At the r2SCAN level, Ba3Al4Ge4 (P-6m2, hexagonal) shows a V/N of 31 Å³/atom. At the PBE+U level, CoMnF6 (R-3, rhombohedral) shows a density of 3.65 g cm⁻³. At the r2SCAN level, La2NiZnPb2 (P3m1, trigonal) shows a V/N of 26 Å³/atom. At the r2SCAN+rVV10 level, SiAs2 (silicon diarsenide) (I-4, tetragonal) shows a magnetization M of 0.0 μ_B/atom. According to r2SCAN+U, Na2CoGeO4 (P2/c, monoclinic) has a magnetization M of 0.0 μ_B/atom. According to r2SCAN, MgVSiO4 (Imma, orthorhombic) has a largest atom-resolved magnetic moment of 2.07 μ_B, a volume magnetization μ0M of 0.00 T and an energy of the lowest non-ferromagnetic order relative to the ferromagnetic state of -306 meV per magnetic atom. According to HSE06, CaBiO2I (Cmmm, orthorhombic) has a calculated smallest direct gap of 4.04 eV. At the r2SCAN+rVV10 level, Cs2HgTe (Fm-3m, cubic) shows a magnetization M of 0.0 μ_B/atom. At the r2SCAN level, CsKPtP2 (Cmcm, orthorhombic) shows a magnetization M of 0.0 μ_B/atom. According to r2SCAN, Fe3CoRh4 (Im-3m, cubic) has a ΔHf of -0.2 eV/atom. At the PBE level, GdOs2B2 (Fddd) shows a ΔHf of -0.5 eV/atom. At the r2SCAN level, HfMn6Sn4As2 (P6/mmm, hexagonal) shows a V/N of 18 Å³/atom. According to HSE06, ordered Na0.8Li2.2NbO4 (Pmn21, orthorhombic) has a density of 3.21 g cm⁻³ and an E_compound − E_competing phases of 13 meV/atom. At the r2SCAN level, Nb2MnCo2Ga (R-3m, rhombohedral) shows a ΔHf of -0.2 eV/atom. At the DD-RSH-CAM with spin-orbit coupling level, SrBeGe2S6 (P1, triclinic) shows a calculated difference between the lowest direct and fundamental band gaps (E_dir − Eg) in DD-RSH-CAM of 0.13 eV. At the r2SCAN level, Er3NiGa3Si2 (P-62m, hexagonal) shows a ΔHf of -0.7 eV/atom. At the r2SCAN level, LuPd2Si (Pnma) shows a density of 10.23 g cm⁻³, an E_compound − E_competing phases of -34 meV/atom, an E_coh of 5.29 eV/atom and a DOS at EF of 0.30 per eV per atom. According to r2SCAN, Cs3Cu6O8 (P2/m, monoclinic) has a magnetization M of 0.0 μ_B/atom. According to r2SCAN, KNbWO6 (Cm) has a density of 5.40 g cm⁻³, an E_compound − E_competing phases of 40 meV/atom and an E_coh of 6.15 eV/atom. According to r2SCAN, SnNbS2 (P63/mmc) has a ΔHf of -1.0 eV/atom. At the r2SCAN level, BaCaAuBi (P4/nmm, tetragonal) shows a V/N of 31 Å³/atom. At the PBE level, Cs2Cr3S4 (Fmm2, orthorhombic) shows a density of 3.68 g cm⁻³, an E_compound − E_competing phases of 57 meV/atom and an E_coh of 3.70 eV/atom. According to PBE, Sn2Se3 (Cmcm) has a density of 5.67 g cm⁻³ and an E_coh of 3.17 eV/atom. At the r2SCAN+rVV10 level, RbOCN (rubidium cyanate) (Cm, monoclinic) shows a V/N of 18 Å³/atom. According to r2SCAN, LuPaPt2 (Fm-3m) (remark: the magnetic order is undecided) has a largest atom-resolved magnetic moment of 0.41 μ_B, a volume magnetization μ0M of 0.08 T, an absolute spin polarisation at the Fermi level of 32 % and an energy of the lowest non-ferromagnetic order relative to the ferromagnetic state of 2.6 meV per magnetic atom. At the r2SCAN level, LaThTaO6 (Cc, monoclinic) shows a ΔHf of -3.7 eV/atom. At the G0W0 from r2SCAN level, vacancy-ordered double perovskite cesium tellurium bromide (Fm-3m, cubic) (start: r²SCAN) shows a G0W0-corrected r2SCAN minimum direct band gap of 3.69 eV and a direct QP gap minus fundamental QP gap (G_0W_0 from r2SCAN) of 0.34 eV. At the r2SCANh level, CaCdB2O5 (P1) shows a magnetization M of 0.0 μ_B/atom. According to PBE, KAu2Tl (Fm-3m) has a density of 9.53 g cm⁻³, an E_compound − E_competing phases of 161 meV/atom, an E_coh of 2.32 eV/atom and a DOS at EF of 0.14 per eV per atom. At the PBE level, La3NbO6 (R-3c) shows a V/N of 14 Å³/atom. At the r2SCAN level, Np2Ir3Al (P63/mmc, hexagonal) shows a largest atom-resolved magnetic moment of 3.31 μ_B, a volume magnetization μ0M of 0.00 T, an absolute spin polarisation at the Fermi level of 0.0 % and an energy of the lowest non-ferromagnetic order relative to the ferromagnetic state of -163 meV per magnetic atom. At the r2SCAN level, Ba2Mn2CuAlP4 (P42/nmc, tetragonal) shows a V/N of 21 Å³/atom.